crystal	space group	system	theory	remark	E$_{surf}$ [J m-2]
TiNbN$_2$(001) surface	I4$_1$/amd	6.5 Å slab	LDA	doubtful: it includes the strain energy of another functional's geometry	1.90
c-BN(110) surface	-	7.7 Å slab	PBEsol	doubtful: it includes the strain energy of another functional's geometry	3.12
Cu$_2$TlTe$_2$(101) surface	I4/mmm	3.9 Å slab	r2SCAN	doubtful: it includes the strain energy of another functional's geometry	0.25
AuPS$_4$(100) surface	I-4	6.6 Å slab	r2SCAN	doubtful: it includes the strain energy of another functional's geometry	-0.22